Calculated properties

formula & symmetry & case & method & remark & result \\
\hline
Ta2CrSe4Te2 & P3m1 & - & r2SCAN+rVV10 & not the ground state; doubtful & ΔH_f -0.6 eV per atom \\
Fr2Na3Br5 & C2/m & neutral O at an interstitial site (O_i), simulation box of 30 atoms & HISS & doubtful & calculated width of the largest electronic gap close to E_F 3.403 eV \\
GaBP2 & P-4m2 & Si substituting for P (Si_P), substitution level 1/16 & GGA-PBEsol & - & calculated energy of the lowest unoccupied state relative to the highest occupied state 0.000 eV \\
CrPd2Au6 & C2/m & (0 1 0) surface plane, t_film = 7.9 Å & r²SCAN & not the ground state & calculated band-gap energy 0.0 eV \\
VPd5 & Cmmm & (010) surface, 5.7 Å film & PBEsol+SOC & - & DOS within ~0.2 eV of E_F 1.026 states/eV per atom; highest spin moment of any atom 0.681 μB; maximum magnitude of the site-projected orbital moment 0.020 μB \\
wurtzite ZnS & P63mc & Pd substituting for Zn, 1 in 18 & PBEsol+DMFT & - & largest persistent d-electron local moment in the paramagnet 1.008 μB; largest instantaneous d-shell magnetic moment 1.222 μB \\
In4AlN5 & I-4m2 & (1 0 0) surface plane, t_film = 6.9 Å & TASK & doubtful: the cells may differ in a second way, such as a distortion that only some of them made, so their differences needn't come from the stated change & E_vac − E_CBM 3.8 eV \\
TiPt4Ni3Si8 & Pm & Ru substituting for Pt (Ru_Pt) (site 2 of 4), substitution level 1/8 & optPBE-vdW & - & DOS within ~0.4 eV of E_F 0.413 states/eV per atom \\